compound & symmetry & theory & ΔE_f [eV per atom] \\
\hline
monoclinic Zr6ScGa2N3 & C2/m & GGA-PBEsol & -1.11 \\